Simulation summary

According to r²SCAN+rVV10, Pd$_4$S(001) [P$\bar{4}$2$_1$c] deposited on RbHgF$_3$(100) [Pm$\bar{3}$m] (remark: this method failed a lab check: work of separation) has a work of separation of 1.76 J/m². At the r²SCAN+rVV10 level, Ni$_3$N(0001) [P6$_3$22] deposited on BN(0001) [P6$_3$/mmc] (remark: this method failed a lab check: work of separation) shows a work of separation of 0.496 J/m². At the HSE06 with r²SCAN's spin-orbit shift level, GaS on SnSe shows a calculated lower sheet's gap of 1.51 eV and a calculated upper sheet's gap of 3.30 eV. According to r²SCAN+rVV10, Pt(110) [Fm$\bar{3}$m] deposited on Pt$_5$Se$_4$(001) [P2$_1$/c] has a work of separation of 2.60 J/m², a shortest distance across of 2.46 Å and a contact potential of 0.233 eV.